At the PBEsol on rescaled r2SCAN geometries level, a freestanding NW (wire axis ∥ [100], D = 0.98 nm) of PtSi (space group Pnma, orthorhombic) (28 atoms per repeat, as Pt14Si14, 300 K, current along the wire) (remark: not checked against measurements; partly reconstructed from the ideal cut) shows a ballistic-limit conductance (chemical potential shift Δμ = -0.2 eV) of 4.08 G₀, a ballistic-limit conductance (chemical potential shift Δμ = -0.1 eV) of 3.71 G₀, a ballistic-limit conductance (chemical potential shift Δμ = +0.1 eV) of 3.15 G₀ and a ballistic-limit conductance (chemical potential shift Δμ = +0.2 eV) of 3.98 G₀.
At the PBEsol on rescaled r2SCAN geometries level, a free-standing 1.64 nm diameter [100] nanowire of CoSi2 (space group Fm-3m) (90 atoms per repeat, as Co30Si60, 300 K, current along the wire) (remark: not checked against measurements; partly reconstructed from the ideal cut) shows a ballistic-limit conductance (chemical potential shift Δμ = +0.2 eV) of 6.72 G₀.